First-principles data

According to rev-vdW-DF2, oxygen adatom on a clean rhodium (111) surface (coverage 1.01 per nm²) (remark: the same calculation in r2SCAN+rVV10 missed its lab check) has an electronic adsorption energy ΔE_ads, exothermic negative of -5.26 eV and an adsorption energy with respect to 1/2 O2(g) of -2.17 eV.

At the optB86b-vdW level, an antiparallel bilayer of CdBr2 on InSe midway between AbbA BaC and AbbA CbA stacking (sites lettered from the bottom, anions in capitals, strained to a common lattice) (remark: not checked against measurements; sensitive to the choice of valence shells) shows a ΔE vs. AbbA BaC stacking of 14.74 meV per unit cell and a vertical distance between the nearest atomic planes of adjacent layers of 3.234 Å.

At the PBEsol (partly with r2SCAN force constants) + T-matrix and Boltzmann transport level, H_O in corundum-type gallia (charge +1, no free-carrier scattering, 1e20 defects/cm³) (remark: the same calculation in r2SCAN missed its lab check on dopants that give free carriers; the defect's scattering is probably a little low) shows a mean phonon-defect scattering rate τ⁻¹ at 1.5 THz from the force-constant perturbation VK alone of 0.92 ns⁻¹, a mean phonon-defect scattering rate τ⁻¹ at 2 THz from the force-constant perturbation VK alone of 3.5 ns⁻¹, a mean phonon-defect scattering rate τ⁻¹ at 3 THz from the force-constant perturbation VK alone of 39 ns⁻¹, a mean phonon-defect scattering rate τ⁻¹ at 4 THz from the force-constant perturbation VK alone of 45 ns⁻¹, a mean phonon-defect scattering rate τ⁻¹ at 6 THz from the force-constant perturbation VK alone of 51 ns⁻¹ and a mean phonon-defect scattering rate τ⁻¹ at 8 THz from the force-constant perturbation VK alone of 59 ns⁻¹.

At the HSE06 level, a nearest-neighbor Ca_Ga–H_i pair in gallium(III) nitride (net spin 1 μB at charge +1 and 0 μB at charge 0) shows a mass-weighted lattice relaxation ΔQ between the +1 and 0 charge states of 1.88 amu^½ Å and a ΔR_max between charge states +1 and 0 of 0.15 Å.

According to ωB97M-V//r2SCAN+rVV10, the reaction O-GaMe2* + H2O → O-GaMe(OH)* + CH4 (co-reactant's ligand exchange; following O-H* + GaMe3 → O-GaMe2* + CH4; the grafted Ga is bonded to one O and one OH of the surface) on hydroxylated wurtzite ZnO(0001) (5.6 bridging OH nm⁻²) (1.08 nm² cell) (remark: not checked against measurements; the polar slab has an unscreened field) has a precursor-state adsorption energy before reaction (negative = bound) of -1.14 eV, a reaction energy from separated reactants to separated products of -1.22 eV, an energy of the separated products relative to the separated reactants, at the best site found of -1.40 eV, a reaction energy from separated reactants to adsorbed products, before desorption of -1.51 eV and an E_des (product) of 0.29 eV.

At the RPBE at r2SCAN's lattice level, a nearest-neighbor N_i–O_i pair in 4H-carborundum [#186] (4H polytype, charge -1, Cs symmetry, local vibrational mode: the highest of 5, mainly a stretch of C-N) shows a harmonic wavenumber of 1249 1/cm.

According to scalar-relativistic r2SCAN, the Al–P pair (neutral atoms, isolated) (lowest electronic state found, the interaction energy over the bare nuclei's repulsion) (remark: not checked against measurements) has a V(r)/[Z₁Z₂e²/(4πε₀r)] at a separation of 0.9 Å of 0.0243, a V(r)/[Z₁Z₂e²/(4πε₀r)] at a separation of 1 Å of 0.0183, a V(r)/[Z₁Z₂e²/(4πε₀r)] at a separation of 1.1 Å of 0.0138, a V(r)/[Z₁Z₂e²/(4πε₀r)] at a separation of 1.2 Å of 0.0102, a V(r)/[Z₁Z₂e²/(4πε₀r)] at a separation of 1.3 Å of 0.00730 and a V(r)/[Z₁Z₂e²/(4πε₀r)] at a separation of 1.4 Å of 0.00487.

At the rev-vdW-DF2 level, the reaction AlH3I* → AlH2I* + H* on Al-terminated γ-TiAl(110) shows a dTS(Al-H), breaking bond of 2.29 Å, a magnitude of the imaginary frequency at the transition state in the rigid-slab approximation of 438 1/cm, a net QTAIM charge on the adsorbate in the transition state of -1.99 e and a ZPE correction to the forward barrier of -0.08 eV.

According to r2SCAN-D4//ωB97X-D3(BJ), the gas-phase dissociative ionization e⁻ + BBr3(NCMe) → BBr3⁺ + MeCN + 2 e⁻ (NCMe: acetonitrile) (remark: not checked against measurements) has a thermodynamic threshold (T = 0 K) of 10.63 eV.

According to PBEsol + Kubo-Greenwood, the amorphous phase of ScAl (melt-quenched, atoms at rest) (remark: the same calculation in r2SCAN missed its lab check on glasses; not fully relaxed; a learned potential made the glass) has an electrical resistivity in the T → 0 limit of 177 micro-ohm cm.

At the r2SCAN level, Cu on Ta's site in amorphous Ta4N5 (mean over sites) (remark: not checked against measurements; a learned potential made the glass) shows a substitution energy with bulk Cu and bulk Ta as reference states of 1.84 eV.

At the PBE0-D3(BJ) level, the gas-phase reaction VCl → V + Cl (remark: a ground state's spin is unsure) shows a BDE at 298 K of 457.5 kJ/mol and a ΔrS(298 K, 1 bar) of 92 J/(mol K).

According to r2SCAN+rVV10, Al/V co-substituted rutile TiO2 (1 Al and 1 V per 16 f.u., each replacing one Ti) (lowest arrangement found, stress-free, space group Cm) (remark: not checked against measurements) has an effective co-ordination number of vanadium of 4.8, a maximum vanadium offset with respect to its site in the ideal structure of 0.19 Å, an average Al bond length of 1.909 Å, a minimum bond length around Al of 1.887 Å, an effective co-ordination number of aluminum of 6 and a maximum aluminum offset with respect to its site in the ideal structure of 0.06 Å.

At the r2SCAN+rVV10 level, tetragonal (P42/nmc) Hf0.5Zr0.5O2 with Y on 12.5% of the cation sites and compensating vacancies on 3.12% of the O sites (clamped to the polar phase's (111) plane at -2% biaxial strain, in its own lowest orientation, one quasi-random Hf14Zr14Y4O62 cell) (remark: this method missed its lab check; linear only in small fields; functionals disagree widely) shows a direction-averaged clamped-strain static permittivity of 35.8, a static εzz at fixed strain, z along the film normal and the fourfold axis at about 55° to z of 52.9, an ε_min^S (static, smallest principal value) of 23.2, a median principal value of the static relative permittivity tensor, constant strain of 30.6 and an ε_max^S (static, largest principal value) of 53.7.

At the rev-vdW-DF2 level, AlHCl2 on Al-terminated Al3Ta(110) (remark: this method missed its lab check on binding energies) shows a harmonic free energy of adsorption at 10 Pa and 200 °C of -0.88 eV, a harmonic free energy of adsorption at 10 Pa and 300 °C of -0.61 eV and a harmonic free energy of adsorption at 10 Pa and 400 °C of -0.36 eV.

At the transition-state theory with Eckart tunneling on PW6B95-D3(BJ)//ωB97X-D3(BJ) level, the gas-phase reaction Si(CH3)3(OCH3) + SiH(OSiH3)3 → Si(CH3)3(Si(OSiH3)3) + CH3OH (second reactant: a molecular model of a hydride; surface modeled: silica) (remark: not checked against measurements) shows a log₁₀ of the rate coefficient in cm³ molecule⁻¹ s⁻¹ at 100 °C in the high-pressure limit of -53.2, a log₁₀ of the rate coefficient in cm³ molecule⁻¹ s⁻¹ at 200 °C in the high-pressure limit of -45.3, a log₁₀ of the rate coefficient in cm³ molecule⁻¹ s⁻¹ at 300 °C in the high-pressure limit of -40.1 and a log₁₀ of the rate coefficient in cm³ molecule⁻¹ s⁻¹ at 400 °C in the high-pressure limit of -36.4.

According to rev-vdW-DF2//r2SCAN+rVV10, Hf(NMe2)4 adsorbed on amorphous Si3N4 with 4.3 NH2 and 4.3 NH per nm² (coverage 0.86 per nm², intact) (remark: not checked against measurements; one small patch, and a learned potential made the glass; the surface is metastable, as it has a lower form; a bond of the surface opens) has an electronic adsorption energy ΔE_ads, exothermic negative of -1.43 eV.

According to PBE0-D3(BJ)//ωB97X-D3(BJ), the gas-phase dissociative ionization e⁻ + SiBr(OMe)2 → Si(OMe)2⁺ + Br + 2 e⁻ (remark: not checked against measurements) has a thermodynamic threshold (T = 0 K) of 10.66 eV.

At the r2SCAN level, an In atom (bonded to 5 O; 2.62 Å from the defect) at an O vacancy holding two H (charge +2; as one H on metal and a hydroxyl; the missing O was bonded to 2 In and 2 Zn; nearest metals Zn at 1.9 Å, Zn at 2.0 Å, In at 2.3 Å, In at 2.7 Å and Ga at 3.5 Å) in underdense amorphous InGaZnO4 of density 5.24 g/cm³ (remark: not checked against measurements; a learned potential made the glass; without the cell's charged background, about 0.2 eV higher per unit of positive charge; with the core hole its sign may differ) shows an In 1s XPS binding energy shift (initial-state approximation) referenced to the mean of all In sites in the defect-free film of 0.08 eV and an In 1s binding energy shift without final-state effects, relative to the same atom in the absence of the defect of -0.26 eV.

At the TASK level, H_i near the a-HfO2/a-InGaZnO4 interface (1.9 Å into the amorphous InGaZnO4 from interface 1, bonded to 1 O at charge +1, bonded to 1 O at charge -1) (remark: one site in one model; one charge is only metastable; the glass itself may hold the carrier; the H stays a proton, with its electrons on the stack's own atoms; a charge may be bound only by the small cell; its depth differs with its charge; the same calculation in HSE06 missed its lab check) shows an Et − Ev (+1/0), a-InGaZnO4 of 3.02 eV.

According to RPBE//rev-vdW-DF2, an adlayer of OH on the Si-terminated (111) surface of C54 TiSi2 (1.36 nm² cell) (remark: not checked against measurements; the surface itself rearranges; may be far too high, as forms that rebuild the surface were set aside) has an integral formation energy per adsorbate at 8.8 nm⁻², H2O(g)/H2(g) references of -0.70 eV, an integral formation energy per adsorbate at 11.0 nm⁻², H2O(g)/H2(g) references of -0.66 eV and an integral formation energy per adsorbate at 13.2 nm⁻², H2O(g)/H2(g) references of -0.61 eV.

According to binary-encounter-Bethe (BEB) theory on Hartree-Fock orbitals with an ωB97M-V threshold, gaseous TiF4(OMe2) (name: (dimethyl ether)tetrafluorotitanium) (remark: not checked against measurements; Hartree-Fock's electronic state may differ from DFT's) has a Maxwellian EII rate coefficient at kT_e = 2 eV of 5.1e-17 m³/s, a Maxwellian EII rate coefficient at kT_e = 3 eV of 6.7e-16 m³/s, a Maxwellian EII rate coefficient at kT_e = 5 eV of 7e-15 m³/s and a Maxwellian EII rate coefficient at kT_e = 10 eV of 5.5e-14 m³/s.

According to LAK + Boltzmann transport with a constant mean free path, B2 RhZn (r2SCAN structure) (remark: not checked against measurements) has a transverse orbital magnetoresistance ratio averaged over three axes for field times mean free path of 100 T nm of 0.20 %, a transverse orbital magnetoresistance ratio averaged over three axes for field times mean free path of 1000 T nm of 8.8 %, an orbital Δρ/ρ (B ∥ I, three-axis average, Bℓ = 100 T nm) of 0.075 % and an orbital Δρ/ρ (B ∥ I, three-axis average, Bℓ = 1000 T nm) of 2.0 %.

According to rev-vdW-DF2//r2SCAN+rVV10, the reaction HfCp(OMe)3 → C8H13HfO3* + H* (by C-H scission; HfCp(OMe)3 = (cyclopentadienyl)trimethoxohafnium) at a full inhibitor layer of acetylacetone (enol) (bound by Hacac → C5H7O2* + ½ H2; 2.7 per nm²), less one molecule per cell, on clean W(110) surface (1.48 nm² cell) (remark: not checked against measurements; other bonds change too) has a reaction energy with the products still adsorbed, referenced to the separated reactants of -2.73 eV.

According to r2SCAN, H_i near the a-Al2O3/a-InGaZn4O7 interface (4.0 Å into the amorphous Al2O3 from interface 1, bonded to 1 O at charge +1, bonded to 2 Al at charge -1, Fermi level at the VBM of amorphous InGaZn4O7, against H2 molecules) (remark: one site in one model; not checked against measurements) has a formation energy, charge state +1 of -1.90 eV and a formation energy, charge state -1 of 3.76 eV.

According to RPBE + Boltzmann transport, Ti2PbC MAX phase (remark: the same calculation in r2SCAN missed its lab check) has an electrical resistivity due to phonon scattering at 295 K, current along a of 15.6 micro-ohm cm, a ρph along the c axis at 295 K of 68.0 micro-ohm cm and an average electrical resistivity over crystal directions at 295 K, phonon scattering only of 21.0 micro-ohm cm.

According to HSE06-D3(BJ)//r2SCAN+rVV10, H2 adsorbed on surface product of Ru(CpEt)2 + O-H* → O-Ru(CpEt)* + HCpEt on a-Al2O3 with 7.2 OH sites per square nanometer (1.11 nm² cell) (remark: not checked against measurements; one patch of a glass that a learned potential made; the adsorbed molecule has a nearly broken bond; the slab has a lower form) has an E_ads of the molecule (negative = bound) of -0.19 eV.

At the transition-state theory on rev-vdW-DF2//r2SCAN+rVV10 level, the reaction [C4H9S]* + HfCl4 → Cl* + [C4H9S]HfCl3 at a full inhibitor layer of butanethiol (bound by BuSH → C4H9S* + ½ H2; 6.1 per nm²) on clean Cu(111) surface (1.48 nm² cell, gas at 10 Pa) (remark: not checked against measurements; from a constrained structure, not a true saddle; with estimated vibrations) shows a log10 of the surface reaction rate constant relative to the adsorbed state, k in s⁻¹, T = 250 °C of -24.1.

According to RPBE-D3//r2SCAN+rVV10, HCOOH adsorbed on Si(100)-(2×1) with one OH and one H per dimer, all OH on the same side of the row (coverage 0.85 per nm², reacted: 1 of its O on 1 Si, its C on 1 Si, inserted into a surface bond, and in the surface 1 Si-Si bond opened) (remark: not checked against measurements; other products may be lower) has an adsorption energy with surface reaction, referenced to the gas-phase molecule (exothermic negative) of -0.53 eV.

According to ωB97X-D3(BJ), gaseous VCl3(SH)⁺ (singlet, cation of: trichloro(sulfanyl)vanadium) has a zero-point vibrational energy (ZPVE) of 0.396 eV, a lowest harmonic vibrational wavenumber of 131 1/cm and a highest normal-mode frequency (harmonic) of 2668 1/cm.

At the r2SCAN+rVV10 level, an Bi atom adsorbed on free-standing graphene containing a divacancy with 4 O-for-C substitutions around its edge (at the transition state for passing through) shows an E_def of the sheet of 4.37 eV.

According to scalar-relativistic r2SCAN, an isolated pair of neutral Cr and Te atoms (lowest electronic state found, the interaction energy over the bare nuclei's repulsion) (remark: not checked against measurements) has a V(r)/[Z₁Z₂e²/(4πε₀r)] at a separation of 2.2 Å of -0.000228.